Calculated properties

monoclinic ordered In0.625Ga0.375Te in Pm, No. 6, +0.5% biaxial strain in the (001) plane by HSE -> calculated bandgap 0.0 eV
orthorhombic Pb6S2SeTe3 in Pmmm, No. 47, +1.5% biaxial strain in the (001) plane by GGA-PBEsol -> calculated bandgap 0.0 eV
orthorhombic titanium molybdenum platinum silicide TiMoPtSi3 in Amm2, No. 38 by DFT-LDA -> calculated bandgap 0.0 eV
Fe13Ge3 in Pm-3m, +1.5% uniaxial strain along [111] by HSE12s -> calculated bandgap 0.0 eV
C6H4F4Br2N2 in P-1 by TASK -> calculated bandgap 3.8 eV
monoclinic intermetallic Ta2V4FeIr in Pm, No. 6, +1% uniaxial strain along [010] by HSE -> calculated bandgap 0.0 eV
K2AcBiS4 in P2/m, on the lattice of K2AcBiSe4 by HSE -> calculated bandgap 2.5 eV
V2CSb in P63/mmc by HISS+SOC -> calculated bandgap 0.0 eV